When the tetragonal OZr2(0 0 1) surface in P42/mnm, #136 (8.1 Å film) is calculated with HSE12s, the density of states within about 0.2 eV of the Fermi energy is 0.731 states/eV per atom.
When SrMgAg5 in I-4m2 is calculated with PBEsol, the density of states within about 0.2 eV of the Fermi energy is 0.395 states/eV per atom, the G_VRH is 25.60 GPa, the modulus of elasticity (Hill average) is 68.63 GPa, the C11 is 104.1 GPa, the C12 is 67.50 GPa and the C13 is 43.09 GPa.
We ran LDA on the Ni3Sn-type AlLa3(0001) surface in P63/mmc, #194 (5.4 Å film) and found that its density of states within about 0.2 eV of the Fermi energy is 1.359 states/eV per atom.
We ran PBEsol on a (001) thin film of CoFe2 (about 12 Å thick ({110} on the underlying cubic axes)) and found that its density of states within about 0.2 eV of the Fermi energy is 0.873 states/eV per atom, its spin polarization P close to the Fermi level is -48.05 % and its largest single-site spin moment (m_max) is 2.631 μ_B.
When the tetragonal Mo2RuV3(1 1 0) surface in P4/mmm, #123 (8.5 Å film) is calculated with MS0, the density of states within about 0.2 eV of the Fermi energy is 0.814 states/eV per atom.
We ran LDA on the tetragonal ordered Zr0.25Ti0.75N(1 0 0) surface in I4/mmm, #139 (10.8 Å film) and found that its density of states within about 0.2 eV of the Fermi energy is 0.415 states/eV per atom.
When orthorhombic BiNiTe in Pmn21, #31 is calculated with MS-B86bl, the density of states within about 0.2 eV of the Fermi energy is 0.600 states/eV per atom.
We ran HSE06 on a (0001) thin film of GeIrZn2 (about 8 Å thick (on the ordered crystal's own axes), with Hg for the outermost Zn) and found that its density of states within about 0.2 eV of the Fermi energy is 0.398 states/eV per atom.
When the orthorhombic HfNi2Si(0 0 1) surface in Pmma, #51 (6.0 Å film) is calculated with PBEsol, the density of states within about 0.2 eV of the Fermi energy is 0.852 states/eV per atom.
When the tetragonal AuNb2V(1 1 0) surface in P4/mmm, #123 (4.6 Å film) is calculated with HISS, the density of states within about 0.2 eV of the Fermi energy is 0.552 states/eV per atom.
We ran HSE06 on the hexagonal AuGa(11-20) surface in P63/mmc, #194 (9.6 Å film) and found that its density of states within about 0.2 eV of the Fermi energy is 0.335 states/eV per atom.
When hexagonal GaHf2N in P63/mmc, #194 is calculated with r2SCAN, the density of states within about 0.2 eV of the Fermi energy is 0.288 states/eV per atom.
When rhombohedral Au3Sc4Sn in R-3m, #166 is calculated with MS1, the density of states within about 0.2 eV of the Fermi energy is 0.507 states/eV per atom.
When the tetragonal CoGa2(1 0 0) surface in I4/mmm, #139 (7.9 Å film) is calculated with WC, the density of states within about 0.2 eV of the Fermi energy is 0.684 states/eV per atom.
We ran PBEsol on the (110) surface of Au3Cu2 in I4/mmm (8.0 Å film) and found that its density of states within about 0.2 eV of the Fermi energy is 0.310 states/eV per atom.
When full-Heusler GeMn2Ti in Fm-3m, #225 is calculated with vdW-DF-cx, the density of states within about 0.2 eV of the Fermi energy is 0.788 states/eV per atom, the Fermi velocity averaged over the Fermi surface is 2.180 10⁵ m/s, the spin polarization P close to the Fermi level is -87.49 % and the largest single-site spin moment (m_max) is 1.163 μ_B.
We ran HSE06 on monoclinic AgBaF6 in C2/m, #12 and found that its density of states within about 0.2 eV of the Fermi energy is 0.263 states/eV per atom.
When tetragonal Al2CuNi in P4/mmm, #123 is calculated with HSE06, the density of states within about 0.2 eV of the Fermi energy is 0.168 states/eV per atom and the Fermi velocity averaged over the Fermi surface is 12.74 10⁵ m/s.
When the marcasite-type ruthenium dinitride(0 0 1) surface (6.7 Å film) is calculated with HSE06, the density of states within about 0.2 eV of the Fermi energy is 0.207 states/eV per atom.
We ran HSE06 on a (001) film of Co2PtNi2 (about 8 Å thick ({110} on the underlying tetragonal axes), with Fe for the outermost Co) and found that its density of states within about 0.2 eV of the Fermi energy is 0.217 states/eV per atom, its spin polarization P close to the Fermi level is 5.93 % and its largest single-site spin moment (m_max) is 3.464 μ_B.
When the orthorhombic FePt2V(1 0 0) surface in Pmmn, #59 (6.4 Å film) is calculated with r2SCAN (remark: doubtful), the density of states within about 0.2 eV of the Fermi energy is 0.800 states/eV per atom, the spin polarization P close to the Fermi level is -44.17 % and the largest single-site spin moment (m_max) is 3.183 μ_B.
We ran PBEsol on tetragonal AuGeP2 in I-42d, #122 and found that its density of states within about 0.2 eV of the Fermi energy is 0.480 states/eV per atom, its G_VRH is 16.73 GPa, its modulus of elasticity (Hill average) is 47.27 GPa, its C11 is 102.4 GPa, its C12 is 94.20 GPa and its C13 is 77.44 GPa.
We ran PBEsol on the orthorhombic BiIn2Te(0 1 0) surface in Cmcm, #63 (8.9 Å film) (remark: doubtful) and found that its density of states within about 0.2 eV of the Fermi energy is 0.366 states/eV per atom.
We ran HSE06 on the orthorhombic CoScZr2(1 0 0) surface in Pnma, #62 (12.3 Å film) and found that its density of states within about 0.2 eV of the Fermi energy is 0.881 states/eV per atom.
When orthorhombic AuPd4 in Immm, #71 is calculated with HSE06, the density of states within about 0.2 eV of the Fermi energy is 1.117 states/eV per atom.
We ran r2SCAN on a (010) thin film of ScZn2Zr (about 14 Å thick ({110} on the underlying cubic axes), with Lu for the outermost Sc) and found that its density of states within about 0.2 eV of the Fermi energy is 0.746 states/eV per atom.
When a (010) thin film of AuCaZn2 (about 10 Å thick (on the ordered crystal's own axes)) is calculated with r2SCAN, the density of states within about 0.2 eV of the Fermi energy is 0.534 states/eV per atom.
When a (11-20) thin film of Ge2Mg4PdPt (about 9 Å thick, with Cd for the outermost Mg) is calculated with AM05, the density of states within about 0.2 eV of the Fermi energy is 0.279 states/eV per atom.
We ran r2SCAN+rVV10 on the tetragonal Ga5Ni4Ru(1 1 0) surface in P4/mmm, #123 (4.2 Å film) and found that its density of states within about 0.2 eV of the Fermi energy is 0.679 states/eV per atom.
We ran HSE06 on tetragonal FePd8 in I4/mmm, #139 and found that its density of states within about 0.2 eV of the Fermi energy is 0.518 states/eV per atom, its spin polarization P close to the Fermi level is -63.52 % and its largest single-site spin moment (m_max) is 3.865 μ_B.
We ran mBEEF on the (010) surface of Mg8Au3Sn2 in Cmmm (6.8 Å film) and found that its density of states within about 0.2 eV of the Fermi energy is 0.413 states/eV per atom.
When the (110) surface of Ga-III in I4/mmm (14.0 Å film) is calculated with LDA (remark: doubtful), the density of states within about 0.2 eV of the Fermi energy is 0.446 states/eV per atom.